Calculated properties

Crystal	Symmetry	Theory	Result	lab value
BiSnMg14	P-6m2	r2SCAN	density 3.02 g/cm³; E_compound − E_competing phases 61 meV/atom; cohesive energy of the solid 1.88 eV atom⁻¹; DOS(E_F) 0.38 per eV per atom	-
thallium(III) sulfide	Cmc2_1	r2SCAN	density 6.18 g/cm³; E_compound − E_competing phases 18 meV/atom; cohesive energy of the solid 2.86 eV atom⁻¹	-
silicon monotelluride	Pnma	r²SCAN+D4	density 4.81 g/cm³; E_compound − E_competing phases 349 meV/atom	-
3R-CuLaO2	-	r2SCAN	density 5.38 g/cm³; E_compound − E_competing phases 19 meV/atom; cohesive energy of the solid 5.87 eV atom⁻¹	-
Bi2Ba2O5	P2_1/c	r2SCAN	density 7.56 g/cm³; E_compound − E_competing phases -21 meV/atom; cohesive energy of the solid 4.63 eV atom⁻¹	-
SrV4O9	P4/n	r2SCAN	density 3.89 g/cm³; E_compound − E_competing phases 30 meV/atom; cohesive energy of the solid 6.07 eV atom⁻¹	-
terbium oxytelluride	I4/mmm	r2SCAN	density 8.20 g/cm³; E_compound − E_competing phases -138 meV/atom	-
Th2CN	P4/mmm	r2SCAN	density 11.06 g/cm³; E_compound − E_competing phases 8 meV/atom; cohesive energy of the solid 7.17 eV atom⁻¹; DOS(E_F) 0.41 per eV per atom	-
Ba5(BO3)3(CN)	C2221	r2SCAN	density 4.77 g/cm³; E_compound − E_competing phases 20 meV/atom; cohesive energy of the solid 6.22 eV atom⁻¹	-
NaCuSO4F	C2/c	r²SCAN+U+rVV10	density 3.69 g/cm³; E_compound − E_competing phases -16 meV/atom	-
AgSbTe	Pnma	r2SCAN	density 5.93 g/cm³; E_compound − E_competing phases 26 meV/atom; cohesive energy of the solid 2.62 eV atom⁻¹	-
Ni4LiO8	C2/m	r²SCAN+U	density 4.64 g/cm³; E_compound − E_competing phases 82 meV/atom	-
ZnKSb	P6_3/mmc	r2SCAN	density 4.02 g/cm³; E_compound − E_competing phases -107 meV/atom; cohesive energy of the solid 2.15 eV atom⁻¹	-
Ag2Cr2O7	P-1	r2SCAN	density 4.91 g/cm³; E_compound − E_competing phases -19 meV/atom; cohesive energy of the solid 4.34 eV atom⁻¹	density 4.77 g/cm³
VTi2O4	C2/c	r²SCAN+U	density 4.44 g/cm³; E_compound − E_competing phases 54 meV/atom	-
VTiO3	R-3	r2SCAN	density 4.74 g/cm³; E_compound − E_competing phases -29 meV/atom; cohesive energy of the solid 6.56 eV atom⁻¹	-
aluminum arsenite	R-3	r²SCAN+rVV10	density 4.04 g/cm³; E_compound − E_competing phases 1 meV/atom; cohesive energy of the solid 5.41 eV atom⁻¹	-
high-pressure clinoenstatite (magnesium metasilicate)	-	r2SCAN	density 3.30 g/cm³; E_compound − E_competing phases 9 meV/atom; cohesive energy of the solid 6.04 eV atom⁻¹	MgSiO3 (high clinoenstatite (triclinic)): density 3.075 g/cm³ (298 K)
CuAlO2	I-42d	r2SCAN	density 4.66 g/cm³; E_compound − E_competing phases 205 meV/atom; cohesive energy of the solid 5.37 eV atom⁻¹; DOS(E_F) 0.03 per eV per atom	CuAlO2 (rhombohedral, R-3m): density 5.104 g/cm³ (X-ray)
V6Mo5Rh	Immm	r2SCAN	density 8.70 g/cm³; E_compound − E_competing phases -4 meV/atom; cohesive energy of the solid 5.35 eV atom⁻¹; DOS(E_F) 0.54 per eV per atom	-
La4Sn2I3	P-3m1	r²SCAN+rVV10	density 5.70 g/cm³; E_compound − E_competing phases 15 meV/atom; cohesive energy of the solid 4.45 eV atom⁻¹; DOS(E_F) 0.33 per eV per atom	-
Mo6Fe11C5	C2/m	r2SCAN	density 8.44 g/cm³; E_compound − E_competing phases 139 meV/atom; cohesive energy of the solid 5.54 eV atom⁻¹; DOS(E_F) 0.57 per eV per atom	-
CrNa2RbO4	P2_1/m	r²SCAN+U	density 3.27 g/cm³; E_compound − E_competing phases 30 meV/atom	-
Ca2LaSnN	P4/mmm	HSE06	density 4.77 g/cm³; E_compound − E_competing phases -76 meV/atom	-
Ga2Co5Mn	I4/mmm	r2SCAN	density 8.74 g/cm³; E_compound − E_competing phases 28 meV/atom; cohesive energy of the solid 4.21 eV atom⁻¹; DOS(E_F) 0.27 per eV per atom	-
Sn3Ga2Sm3	Cmcm	r2SCAN	density 7.86 g/cm³; E_compound − E_competing phases 20 meV/atom; DOS(E_F) 0.28 per eV per atom	-
cubic antiperovskite Ca3SbN	-	r²SCAN+rVV10	density 3.78 g/cm³; E_compound − E_competing phases -136 meV/atom; cohesive energy of the solid 4.18 eV atom⁻¹	-
Sr3CaO4	I4/mmm	r2SCAN	density 4.66 g/cm³; E_compound − E_competing phases 28 meV/atom; cohesive energy of the solid 5.35 eV atom⁻¹	-
Ti3SiO8	P-43m	r2SCAN	density 4.59 g/cm³; E_compound − E_competing phases 166 meV/atom; cohesive energy of the solid 6.54 eV atom⁻¹	-
Hf2YN3	P-3m1	r2SCAN	density 10.90 g/cm³; E_compound − E_competing phases 16 meV/atom; DOS(E_F) 0.25 per eV per atom	-
K2Sr(SO4)2	R-3m	r2SCAN	density 3.33 g/cm³; E_compound − E_competing phases -11 meV/atom; cohesive energy of the solid 4.68 eV atom⁻¹	density 3.32 g/cm³ (kalistrontite, X-ray density from cell)
Al2BeSiN4	Pc	r2SCAN	density 3.27 g/cm³; E_compound − E_competing phases 19 meV/atom; cohesive energy of the solid 5.85 eV atom⁻¹	-